Computed values

Within r²SCAN, on the structure from r²SCAN, of the electrons alone, at long wavelengths, Tc₅ZnGa₃Si₆ (Cc) is found to have a r2SCAN refractive index of 4.918 and a Δn (r2SCAN) of 0.678. BiCdO₂I (P2₁/m) was studied in r²SCAN, on the structure from HSE06, of the electrons alone, at long wavelengths, where its r2SCAN refractive index equals 2.203 and its Δn (r2SCAN) equals 0.132. SbCl3 (P63/mmc) was studied in r²SCAN, on the structure from HSE06+D3, of the electrons alone, at long wavelengths, where its r2SCAN refractive index equals 1.914 and its Δn (r2SCAN) equals 0.663. Experimentally, Hg2SO4 (P2/c) has a refractive index of 1.81 (at 589 nm, middle principal value). Within r²SCAN, on the structure from HSE06, of the electrons alone, at long wavelengths, Hg₂SO₄ (C2) is found to have a r2SCAN refractive index of 1.888 and a Δn (r2SCAN) of 0.482. Within r²SCAN, on the structure from HSE06, of the electrons alone, at long wavelengths, BaThP₂ (R3̄m) is found to have a r2SCAN refractive index of 3.368 and a Δn (r2SCAN) of 0.276. As measured, PbCO3 (cerussite, Pnma) has a refractive index of 2.08 (at 589 nm, single value) and a size of the birefringence of 0.274 (single crystal, at 589 nm). Within r²SCAN, on the structure from HSE06, of the electrons alone, at long wavelengths, PbCO₃ (R3̄c) is found to have a r2SCAN refractive index of 1.907 and a Δn (r2SCAN) of 0.213. ZrNF (P2₁/c) was studied in r²SCAN, on the structure from HSE06, of the electrons alone, at long wavelengths, where its r2SCAN refractive index equals 2.358 and its Δn (r2SCAN) equals 0.669. Within r²SCAN, on the structure from HSE06, of the electrons alone, at long wavelengths, ZnCN₂ (I4̄m2) is found to have a r2SCAN refractive index of 1.852 and a Δn (r2SCAN) of 0.588.